Simulation summary

According to r²SCAN, HfNiSi₃ (Cmmm) has a mean Bader basin volume (Hf) of 13.8 Å³, a mean Bader basin volume (Ni) of 14.7 Å³ and a mean Bader basin volume (Si) of 15.0 Å³.

At the r²SCAN level, Mn₂GaAl (Pmmm) shows a mean Bader basin volume (Mn) of 14.1 Å³, a mean Bader basin volume (Ga) of 16.3 Å³ and a mean Bader basin volume (Al) of 11.6 Å³.

According to r2SCAN+rVV10, C₁₂H₈MnN₆O₅ (P-1) has a mean Bader basin volume (Mn) of 10.2 Å³, a mean Bader basin volume (C) of 8.5 Å³, a mean Bader basin volume (O) of 15.8 Å³, a mean Bader basin volume (N) of 13.4 Å³ and a mean Bader basin volume (H) of 4.2 Å³.

At the r²SCAN level, Cs₃Ag₂HP₄O₁₄ (P-1) shows a mean Bader basin volume (Cs) of 34.5 Å³, a mean Bader basin volume (Ag) of 18.1 Å³, a mean Bader basin volume (H) of 1.1 Å³, a mean Bader basin volume (P) of 3.0 Å³ and a mean Bader basin volume (O) of 16.9 Å³.

At the r²SCAN level, RuAl₈ (I4/mmm) shows a mean Bader basin volume (Ru) of 30.4 Å³ and a mean Bader basin volume (Al) of 13.3 Å³.

According to r²SCAN, Na₂MgRh₂O₆ (C2/m) has a mean Bader basin volume (Na) of 8.0 Å³, a mean Bader basin volume (Mg) of 4.5 Å³, a mean Bader basin volume (Rh) of 11.1 Å³ and a mean Bader basin volume (O) of 13.9 Å³.

According to r2SCAN+U+rVV10, Cu₂NpBr₆ (P2₁/c) has a mean Bader basin volume (Cu) of 15.2 Å³, a mean Bader basin volume (Np) of 19.3 Å³ and a mean Bader basin volume (Br) of 35.0 Å³.

At the r²SCAN level, CaMg₈Ni₄ (I4/mmm) shows a mean Bader basin volume (Ca) of 14.9 Å³, a mean Bader basin volume (Mg) of 8.5 Å³ and a mean Bader basin volume (Ni) of 36.5 Å³.

At the r²SCAN level, CaAg₄Sb₂ (R-3m) shows a mean Bader basin volume (Ca) of 15.0 Å³, a mean Bader basin volume (Ag) of 19.6 Å³ and a mean Bader basin volume (Sb) of 31.6 Å³.

At the r²SCAN level, La₃CuGeS₇ (P6₃) shows a mean Bader basin volume (La) of 20.8 Å³, a mean Bader basin volume (Cu) of 13.3 Å³, a mean Bader basin volume (Ge) of 12.1 Å³ and a mean Bader basin volume (S) of 26.8 Å³.

At the r2SCAN+U+rVV10 level, Rb₃LiCr₂Br₉ (P-3m1) shows a mean Bader basin volume (Rb) of 28.1 Å³, a mean Bader basin volume (Li) of 3.8 Å³, a mean Bader basin volume (Cr) of 11.0 Å³ and a mean Bader basin volume (Br) of 35.3 Å³.

According to r2SCAN+rVV10, Li₃CuAt₄ (I-42m) has a mean Bader basin volume (Li) of 4.2 Å³, a mean Bader basin volume (Cu) of 18.4 Å³ and a mean Bader basin volume (At) of 59.6 Å³.

At the r²SCAN level, CaAlNbO₅ (C2/c) shows a mean Bader basin volume (Ca) of 12.5 Å³, a mean Bader basin volume (Al) of 3.5 Å³, a mean Bader basin volume (Nb) of 8.7 Å³ and a mean Bader basin volume (O) of 15.2 Å³.

According to r²SCAN, Ir₂In₉ (P2₁/c) has a mean Bader basin volume (Ir) of 23.4 Å³ and a mean Bader basin volume (In) of 21.6 Å³.

According to r²SCAN, Ag₂TaNbO₆ (P4/mmm) has a mean Bader basin volume (Ag) of 17.2 Å³, a mean Bader basin volume (Ta) of 8.8 Å³, a mean Bader basin volume (Nb) of 8.7 Å³ and a mean Bader basin volume (O) of 12.0 Å³.

At the r²SCAN level, CaPtRhO6 (P-31c) shows a mean Bader basin volume (Ca) of 12.2 Å³, a mean Bader basin volume (Pt) of 12.0 Å³, a mean Bader basin volume (Rh) of 10.2 Å³ and a mean Bader basin volume (O) of 13.4 Å³.

At the r²SCAN level, MgGa₄Sn (P-1) shows a mean Bader basin volume (Mg) of 7.2 Å³, a mean Bader basin volume (Ga) of 22.7 Å³ and a mean Bader basin volume (Sn) of 28.6 Å³.

At the r2SCAN+rVV10 level, RaPb4Se5 (Immm) shows a mean Bader basin volume (Ra) of 30.5 Å³, a mean Bader basin volume (Pb) of 26.7 Å³ and a mean Bader basin volume (Se) of 34.6 Å³.

At the r²SCAN level, TbMoO₄Br (P-1) shows a mean Bader basin volume (Tb) of 14.3 Å³, a mean Bader basin volume (Mo) of 10.7 Å³, a mean Bader basin volume (O) of 15.8 Å³ and a mean Bader basin volume (Br) of 35.4 Å³.

At the r²SCAN level, Na₁₅SnGe₈P (Cmcm) shows a mean Bader basin volume (Na) of 11.4 Å³, a mean Bader basin volume (Sn) of 85.5 Å³, a mean Bader basin volume (Ge) of 38.8 Å³ and a mean Bader basin volume (P) of 56.1 Å³.

According to r²SCAN, Sc₅PdGa₂ (I4/mcm) has a mean Bader basin volume (Sc) of 13.9 Å³, a mean Bader basin volume (Pd) of 38.7 Å³ and a mean Bader basin volume (Ga) of 28.4 Å³.

According to r2SCAN+U, Cr₂P₄O₁₃ (P2₁/c) has a mean Bader basin volume (Cr) of 7.6 Å³, a mean Bader basin volume (P) of 2.8 Å³ and a mean Bader basin volume (O) of 14.9 Å³.

According to r2SCAN+rVV10, C₄H₁₈Cl₆Hg₃N₂O₂S₂ (P-1) has a mean Bader basin volume (N) of 12.3 Å³, a mean Bader basin volume (H) of 3.9 Å³, a mean Bader basin volume (Hg) of 21.7 Å³, a mean Bader basin volume (C) of 8.4 Å³, a mean Bader basin volume (O) of 19.2 Å³ and a mean Bader basin volume (S) of 23.0 Å³.

According to r²SCAN, HfFe₄B₄ (P4₂/nmc) has a mean Bader basin volume (Hf) of 11.9 Å³, a mean Bader basin volume (Fe) of 9.8 Å³ and a mean Bader basin volume (B) of 8.0 Å³.

According to r2SCAN+rVV10, Ca₅GeBi₂ (Pnma) has a mean Bader basin volume (Ca) of 16.5 Å³, a mean Bader basin volume (Ge) of 50.7 Å³ and a mean Bader basin volume (Bi) of 57.2 Å³.

According to r²SCAN, BaAu2Si (Pm) has a mean Bader basin volume (Ba) of 28.6 Å³, a mean Bader basin volume (Au) of 30.5 Å³ and a mean Bader basin volume (Si) of 21.6 Å³.

At the r2SCAN+rVV10 level, Ti₃Te₂ (I4/mmm) shows a mean Bader basin volume (Ti) of 14.6 Å³ and a mean Bader basin volume (Te) of 33.2 Å³.

According to r²SCAN, LiV₃O₆(TeO₃)₂ (P-1) has a mean Bader basin volume (Li) of 3.3 Å³, a mean Bader basin volume (V) of 6.7 Å³, a mean Bader basin volume (Te) of 16.1 Å³ and a mean Bader basin volume (O) of 14.5 Å³.

According to r2SCAN+rVV10, La₂YMgO (P4/mmm) has a mean Bader basin volume (La) of 29.9 Å³, a mean Bader basin volume (Y) of 25.8 Å³, a mean Bader basin volume (Mg) of 27.8 Å³ and a mean Bader basin volume (O) of 13.0 Å³.

At the r²SCAN level, Sc7BCl12 (R3) shows a mean Bader basin volume (Sc) of 11.0 Å³, a mean Bader basin volume (B) of 21.4 Å³ and a mean Bader basin volume (Cl) of 28.5 Å³.

At the r²SCAN level, MgTaRhIr (I-4m2) shows a mean Bader basin volume (Mg) of 4.8 Å³, a mean Bader basin volume (Ta) of 13.3 Å³, a mean Bader basin volume (Rh) of 19.6 Å³ and a mean Bader basin volume (Ir) of 23.4 Å³.

According to r2SCAN+U, Ra₂MgPuO₆ (Fm-3m) has a mean Bader basin volume (Ra) of 24.9 Å³, a mean Bader basin volume (Mg) of 5.0 Å³, a mean Bader basin volume (Pu) of 13.3 Å³ and a mean Bader basin volume (O) of 13.9 Å³.